First-principles data

Compound	Symmetry	Case	Functional	Remark	Result
Th2S2SeH2	R-3m	-	rVV10	-	lowest optical phonon frequency at Γ (imaginary shown as negative) 47.00 cm-1
Sc6N5	#12	-	HSE	doubtful: it includes the strain energy of another functional's geometry	formation energy per atom -1.9 eV atom⁻¹
CsScCdBr6	P312	(11-20) surface, 14.0 Å film	r²SCAN	-	calculated Eg^dir 3.238 eV
Sr2CoNbO6	#225	Cl_{O}, 1 out of 24	r²SCAN	-	calculated maximum gap around the Fermi energy 0.271 eV; calculated gap between the highest occupied and lowest unoccupied levels 0.000 eV
La2Rh3Zn	R-3m	Al substituting for Zn, 1 in 4	mTASK	-	mean density of states in a window of roughly ±0.4 eV centred on EF 0.393 states/eV per atom
Y8GaAl2	#2	V_{Al}^{0}, 33-atom supercell	r²SCAN	-	mean density of states in a window of roughly ±0.4 eV centred on EF 1.040 states/eV per atom
CaLaCuGa	-	(110) film, about 10 Å thick, with Sr for the outermost Ca	HSE	-	mean density of states in a window of roughly ±0.2 eV centred on EF 0.384 states/eV per atom
WPt8	#139	Ag_{Pt} (next to 10 Pt and 2 W), 1 out of 24	r²SCAN	-	ΔE_sub 0.6 eV
scheelite-type CsTcO4	I41/a	(100) surface, 9.0 Å film	r²SCAN	-	calculated Eg 3.4 eV
NiAu4Cu3Sn4	#47	Sn_{Cu}^{0} (site 3 of 3), 24-atom supercell	SG4	-	mean density of states in a window of roughly ±0.4 eV centred on EF 0.382 states/eV per atom
Y2Pd6Si	#166	-	GGA-PBEsol	-	volume per atom 17 Å³ per atom
Ba2YAuO6	#225	-	GGA-PBEsol	-	calculated maximum gap around the Fermi energy 1.809 eV; calculated gap between the highest occupied and lowest unoccupied levels 1.809 eV
ScPd2Ag	P4/mmm	neutral Pd-on-Ag antisite, 32-atom cell, from the pure elements	SevenNet-0 (machine-learned potential)	-	E_f -0.7 eV
(0 1 0)-oriented TiGeN2O surface	#9	9.0 Å thick film	HISS	-	calculated Eg^dir 3.765 eV
Sn3Ge3STe5	P1	-	GGA-PBEsol	-	calculated gap between the highest occupied and lowest unoccupied levels 0.130 eV
SrRuIrSi2	#119	-	GGA-PBEsol	-	formation energy per atom -0.8 eV atom⁻¹
MoIr5	C2/m	-	r²SCAN	-	minimum interatomic distance 2.690 Å
CaLa2Ag6	P6/mmm	(10-10) surface, 7.1 Å film	r²SCAN	-	E_vac − EF 3.5 eV
CrRh	#65	-	vdW-DF-C09	-	mean density of states in a window of roughly ±0.2 eV centred on EF 1.035 states/eV per atom; mean magnitude of the group velocity on the Fermi surface 2.770 10⁵ m/s
(0 1 0)-oriented Cd2Hg2ZnS5 surface	#8	6.1 Å thick film	HSE12s	-	calculated Eg 2.4 eV
ordered HgS0.25Te0.75	#160	In_{Hg} (site 4 of 4), 1 out of 16	HSE	doubtful: it includes the strain energy of another functional's geometry	ΔE_sub -0.5 eV
MgPd2	#62	-	PET-OMat-S (machine-learned potential)	-	formation energy per atom -0.6 eV atom⁻¹
kesterite Cu2ZnGeS4	#82	Ru_{Zn}, 1 out of 4	PBEsol+DMFT	-	highest long-lived on-site d-electron moment in the paramagnetic (PM) phase 1.455 μB; largest instantaneous d-shell magnetic moment 1.938 μB
Ta2Ni2GeSi	#26	-	optPBE-vdW	-	mean density of states in a window of roughly ±0.4 eV centred on EF 0.561 states/eV per atom
312 MAX phase Zr3C2Sn	-	V_{Zr}^{0} (6-fold site), 36-atom supercell	r²SCAN	-	mean outward NN displacement Δr around the defect 0.153 Å; maximum host-atom displacement 0.154 Å
RaSr3S4	#65	V_{Sr}^{0} (site 1 of 2), 32-atom supercell	GGA-PBEsol	-	total spin magnetic moment of the cell 2 μB; maximum local spin moment 0.278 μB
CaFeNiAs2	#119	-	HSEsol	not the ground state	mean density of states in a window of roughly ±0.2 eV centred on EF 0.345 states/eV per atom; spin polarization near the Fermi level -18.69 %; maximum local spin moment 3.021 μB
BaSb2B2O7	#155	Ge_{Sb}, 1 out of 8	GGA-PBEsol	-	total spin magnetic moment of the cell 1 μB; maximum local spin moment 0.113 μB
Fe2Ge	-	(110) film, approximately 11 Å thick, with Ru on the outermost Fe sites	HISS	-	calculated Eg 0.0 eV
Nb2MoGe6	C222	(001) surface, 13.4 Å film	OFR2	-	E_vac − EF 4.1 eV
orthorhombic LaGaO3	Pnma	Y substituting for La, 1 in 8	vdW-DF-cx	doubtful: it includes the strain energy of another functional's geometry	ΔE_sub 0.2 eV
(0 1 0)-oriented BaMg5Pt2 surface	#71	8.2 Å thick film	SevenNet-l3i5 (machine-learned potential)	-	surface formation energy 0.6 J m-2